Computed values

## TiN (100), bare, reaction RuO4 → RuO3* + O* at a full inhibitor layer of 1,2,4-triazole (bound by triazole → C2H2N3* + ½ H2; 5.6 per nm²), less one molecule per cell,, at a gas pressure of 10 Pa, in a 1.78 nm² simulation cell
transition-state theory on rev-vdW-DF2//r²SCAN+rVV10 results
remark: not checked against measurements; from a constrained structure, not a true saddle; with estimated vibrations
Arrhenius activation energy referenced to the adsorbed state at 250 °C: 0.63 eV
log10 of the rate constant from the adsorbed state in s⁻¹ at 250 °C: 7.1
log10 of the back-reaction rate constant in s⁻¹ at 250 °C: 11.1
log10 of the forward rate per site in s⁻¹ at 250 °C, ignoring the reverse reaction: 4.3

## hexagonal wurtzite AlN(0001) slab between the Co-terminated (001) surfaces of two CoSi2 electrodes shorted together, 8 cation planes thick, fluorite-type CoSi2 strained to fit the film, abrupt single-domain model, at the interface that the polarization points toward
r²SCAN+rVV10 results
remark: not checked against measurements; an electrode reconstructed
interlayer spacing between the last cation layer of the film and the first electrode layer: 2.39 Å
out-of-plane buckling of the electrode's atomic layer adjacent to the film: 2.62 Å
QTAIM charge per unit area on the closer half of the electrode: -5.03 e/nm²
mean Bader charge on the outermost nitrogen atoms of the film: -2.37 e
largest outward offset of the film's N from its terminal cation layer: -0.56 Å

## Si DB (back bonds: 2 Ge, 1 O) near the HfO2/SiO2/Si0.75Ge0.25(001) interface (Si0.75Ge0.25 pseudomorphic to Si), 0.4 Å into the Si0.75Ge0.25 from interface 4, the lower (001) face of Si0.75Ge0.25 against SiO2, total charge 0, reaction: Si-H + H2O → Si-OH + H2
HSE06 + transition-state theory with a kT/h prefactor results
remark: one path at one site in one model; the molecule starts bonded to another atom; more than one step, with one saddle converged; not checked against measurements
log₁₀ of the forward reaction rate (s⁻¹) including zero-point energy at 125 °C: -16.0
log₁₀ of the forward reaction rate (s⁻¹) including zero-point energy at 400 °C: -3.9

## amorphous In-Zn-O with In:Zn = 5:1, In atom (neighbours O at 2.15, 2.18, 2.19, 2.23, 2.29 and 2.45 Å; nearest metal Zn at 3.09 Å; 4.93 Å from the defect) at an O vacancy (charge +1; the missing O was bonded to 3 In; nearest metals In at 1.8 Å, In at 2.0 Å, In at 2.2 Å, In at 3.6 Å and In at 3.6 Å)
LAK on r²SCAN geometries results
remark: not checked against measurements; a learned potential made the glass; the isotropic part lacks core polarization; this form is never the stable one in HSE06
isotropic hyperfine interaction with the indium-115 nucleus: 21.9 MHz
principal value of A(¹¹⁵In) with the smallest magnitude: 20.2 MHz
principal value of A(¹¹⁵In) with the second-largest magnitude: 20.4 MHz
largest-magnitude principal value of the ¹¹⁵In hyperfine tensor: 25.1 MHz